| Crystal | Symmetry | Case | Method | Result |
|---|---|---|---|---|
| monoclinic SrMg3GeN4 | Cm | - | r2SCANh | electronic part of the relative permittivity (ε_el) 4.95; frequency of the softest optical mode at the Brillouin-zone center 96 cm⁻¹; highest Γ-point phonon frequency including LO–TO splitting 806 cm⁻¹ |
| orthorhombic MnB4 (manganese tetraboride) | Pnnm | gap: HSE06 | Meep, on r2SCAN | mask's best-focus shift between two pitches 5.4 nm; dense-line contrast of the mask 96.9 % |
| hexagonal Mn3Fe3Ga2 | P-6m2 | - | Meep, on r2SCAN | extinction ratio of the wire grid at 248 nm 25.5 dB; transmittance of the wire-grid polariser at a wavelength of 248 nm 44 % |
| BaSiO3 | P212121 | (001) surface | r2SCAN meta-GGA | E_vac − E_VBM 5.1 eV |
| hexagonal Ni2NbGa (10-16) | P6_3/mmc | - | r2SCAN meta-GGA | γ_surf 2.5 J/m² |
| orthorhombic Mg2GaSbN4 | Pmn2_1 | - | r2SCAN meta-GGA | largest eigenvalue of κ_lat (r2SCAN, phonon BTE, T = 300 K) 76.09 W/mK |
| orthorhombic Zr2PtSi2 | Immm | - | r2SCAN meta-GGA | V/N 17 Å^3/atom |
| orthorhombic BaSr2UN4 | Fmm2 | - | r2SCAN meta-GGA | calculated band-gap energy 1.1 eV |
| tetragonal In2GeS | P-4m2 | start: HSE06 | G0W0 from HSE06 with spin-orbit coupling | G₀W₀ margin of the topological class 0.57 eV; signed inversion gap at the G0W0 level (negative when bands are inverted) 0.57 eV |
| monoclinic MgAs2 | C2/m | - | r2SCAN meta-GGA | mass density 4.63 g cm⁻³; signed distance to the hull of all other phases (positive above) 366 meV atom⁻¹; cohesive energy of the solid 2.59 eV atom⁻¹; density of states at the Fermi level 0.28 per eV per atom |
| LiMgIn | Cmcm | (001) surface | r2SCAN meta-GGA | work function φ 3.9 eV |
| orthorhombic TiV2Cr (101) | Immm | - | r2SCAN meta-GGA | γ_surf 2.3 J/m² |